Calculated properties

r2SCAN meta-GGA run on Y3(BO3)S3 (P-1) finished: mean on site force constant (Y) = 157 N/m, mean on site force constant (B) = 620 N/m, mean on site force constant (O) = 311 N/m, mean on site force constant (S) = 117 N/m
r2SCAN meta-GGA run on K6CdO4 (P63mc) finished: mean on site force constant (K) = 47 N/m, mean on site force constant (Cd) = 150 N/m, mean on site force constant (O) = 76 N/m
r2SCAN meta-GGA run on AgScHfS4 (Imma, #74) finished: mean on site force constant (Ag) = 58 N/m, mean on site force constant (Sc) = 128 N/m, mean on site force constant (Hf) = 165 N/m, mean on site force constant (S) = 131 N/m
r2SCAN meta-GGA run on Rb2W3O9(TeO3) (P31c, #159) finished: mean on site force constant (Rb) = 21 N/m, mean on site force constant (W) = 734 N/m, mean on site force constant (Te) = 484 N/m, mean on site force constant (O) = 255 N/m
r2SCAN+U run on Mn2GeO4 (Pnma, #62) finished: mean on site force constant (Mn) = 135 N/m, mean on site force constant (Ge) = 572 N/m, mean on site force constant (O) = 216 N/m
r2SCAN meta-GGA run on BaRh2P2 (I4/mmm) finished: mean on site force constant (Ba) = 52 N/m, mean on site force constant (Rh) = 212 N/m, mean on site force constant (P) = 151 N/m
r2SCAN+rVV10 run on HgIBr (Cmc2_1, #36) finished: mean on site force constant (Hg) = 99 N/m, mean on site force constant (I) = 66 N/m, mean on site force constant (Br) = 60 N/m
r2SCAN meta-GGA run on MgCdO2 (Cm, #8) finished: mean on site force constant (Mg) = 204 N/m, mean on site force constant (Cd) = 154 N/m, mean on site force constant (O) = 182 N/m
r2SCAN meta-GGA run on CaZr2TeO8 (Cmmm) finished: mean on site force constant (Ca) = 181 N/m, mean on site force constant (Zr) = 340 N/m, mean on site force constant (Te) = 699 N/m, mean on site force constant (O) = 218 N/m
r2SCAN meta-GGA run on Heusler Rh2CuSn (Fm-3m) finished: mean on site force constant (Rh) = 154 N/m, mean on site force constant (Cu) = 110 N/m, mean on site force constant (Sn) = 204 N/m
r2SCAN+U run on MgNi2O3 (Immm, #71) finished: mean on site force constant (Mg) = 178 N/m, mean on site force constant (Ni) = 209 N/m, mean on site force constant (O) = 185 N/m
r2SCAN+U run on In2CrF6 (P-1, #2) finished: mean on site force constant (In) = 210 N/m, mean on site force constant (Cr) = 230 N/m, mean on site force constant (F) = 102 N/m
r2SCAN meta-GGA run on K2LiBO3 (C2, #5) finished: mean on site force constant (K) = 50 N/m, mean on site force constant (Li) = 93 N/m, mean on site force constant (B) = 594 N/m, mean on site force constant (O) = 273 N/m
r2SCAN meta-GGA run on Sm(SeO3)Cl (Pnma, #62) finished: mean on site force constant (Sm) = 208 N/m, mean on site force constant (Se) = 548 N/m, mean on site force constant (Cl) = 52 N/m, mean on site force constant (O) = 231 N/m
r2SCAN meta-GGA run on K2Sn(OH)6 (R-3, #148) finished: mean on site force constant (K) = 43 N/m, mean on site force constant (Sn) = 457 N/m, mean on site force constant (O) = 357 N/m, mean on site force constant (H) = 260 N/m
r2SCAN+rVV10 run on MgIn2Te4 (R-3m) finished: mean on site force constant (Mg) = 61 N/m, mean on site force constant (In) = 114 N/m, mean on site force constant (Te) = 91 N/m
r2SCAN+rVV10 run on ferroelastic Pb3(PO4)2 finished: mean on site force constant (Pb) = 92 N/m, mean on site force constant (P) = 943 N/m, mean on site force constant (O) = 293 N/m
r2SCAN meta-GGA run on RhAsP (P21/c) finished: mean on site force constant (Rh) = 297 N/m, mean on site force constant (As) = 202 N/m, mean on site force constant (P) = 233 N/m
r2SCAN meta-GGA run on Zn2Sn3O8 (C2/m, #12) finished: mean on site force constant (Zn) = 156 N/m, mean on site force constant (Sn) = 426 N/m, mean on site force constant (O) = 220 N/m
r2SCAN+rVV10 run on InAlS3 (Cmc2_1, #36) finished: mean on site force constant (In) = 184 N/m, mean on site force constant (Al) = 116 N/m, mean on site force constant (S) = 141 N/m
r2SCAN meta-GGA run on YPdGa2 (Cmcm, #63) finished: mean on site force constant (Y) = 107 N/m, mean on site force constant (Pd) = 103 N/m, mean on site force constant (Ga) = 103 N/m
r2SCAN meta-GGA run on Li2Cu2TeO6 (C2/m, #12) finished: mean on site force constant (Li) = 43 N/m, mean on site force constant (Cu) = 222 N/m, mean on site force constant (Te) = 701 N/m, mean on site force constant (O) = 215 N/m
r2SCAN+U run on Ba4Mn3TiO12 (R-3m) finished: mean on site force constant (Ba) = 113 N/m, mean on site force constant (Mn) = 438 N/m, mean on site force constant (Ti) = 255 N/m, mean on site force constant (O) = 179 N/m
r2SCAN meta-GGA run on CaO3 (Aea2, #41) finished: mean on site force constant (Ca) = 132 N/m, mean on site force constant (O) = 227 N/m